CF₄ [Fdd2, No. 43]; rev-vdW-DF2; E_f: -1.9 eV atom⁻¹
TiNbNi₂Zn₂ [P3̄m1, No. 164], +0.75% biaxial strain in the (0001) plane; r2SCAN meta-GGA; (0001) out-of-plane strain: -0.437 %
TiMnInC [P6₃mc, No. 186]; DFT (PBEsol); bulk modulus K: 150 GPa
Ag₂AsOF₅ [Imm2, No. 44], -1% biaxial strain in the (001) plane; HSE06 hybrid DFT; V/N: 18 Å^3/atom
ScPd₂Al₃ [P6/mmm, No. 191]; DFT (PBEsol); bulk modulus K: 127 GPa
Ga₃Al₃As₂Sb₄ [P3m1, No. 156]; SG4; V/N: 27 Å^3/atom
Sn₃TeS₃Se₂ [P3m1, No. 156]; r2SCAN+D3(BJ); V/N: 26 Å^3/atom
ScNiO₃ [Pnma, No. 62], spins alternating (001) planes; r2SCAN meta-GGA; maximum local spin moment: 0.758 μ_B; energy with respect to the ferromagnetically initialized state: 93.70 meV per Ni atom
TaZr₃Co₄ [Pmmm, No. 47]; MACE-MPA-0 (machine-learned potential); V/N: 16 Å^3/atom
Hf2MoSe3Te3 [P3m1]; rev-vdW-DF2; DOS near EF (about ±0.2 eV): 0.309 states/eV per atom
In₂Ga₂PSb₃ [P4̄m2, No. 115], on the lattice of In2Al2PSb3; HSE06 hybrid DFT; calculated smallest valence-to-conduction band gap at the same k-point: 0.367 eV
Sn₃Mg₂Se₂Te₃ [Immm, No. 71], -0.75% biaxial strain in the (001) plane; HSE06 hybrid DFT; calculated smallest valence-to-conduction band gap at the same k-point: 0.704 eV; total energy per atom referenced to zero strain: 1.010 meV/atom; average in-plane stress (σxx + σyy)/2 (tensile > 0): -0.769 GPa
MnFePtNi5 [Amm2], +1% uniaxial strain along [100]; r2SCAN meta-GGA; net magnetic moment μ: 1.3 μB/atom
Ru3Cu [Pmm2]; LAK (remark: doubtful: it includes the strain energy of another functional's geometry); E_f: 0.2 eV atom⁻¹
Y₄C₃ [I4̄3d, No. 220], at 4.5 GPa; HSE06 hybrid DFT; V/N: 17 Å^3/atom
Ni3Sn-type Ti₃In; MACE-MPA-0 (machine-learned potential); E_f: -0.1 eV atom⁻¹